Computed values

| Compound | Case | Method | Remark | Absolute IR intensity A per cell (E-field perpendicular to the surface) [km/mol] |
|---|---|---|---|---|
| α-cristobalite SiO2(101) with 4.9 single silanols per nm² | band of the bend of OH bonded to Si (the higher in wavenumber of 2 such; one mode per cell) at the reacting site after the step O-Ru(EtCp)* + N2H4 → O-Ru(NHNH2)* + EtCpH (earlier: Ru(EtCp)(dmpd) binds at O-H and loses dmpd as Hdmpd; dmpd = 2,4-dimethylpentadienyl), 1.6 nm² cell | rev-vdW-DF2 | not checked against measurements; the product may have lower forms | 14 |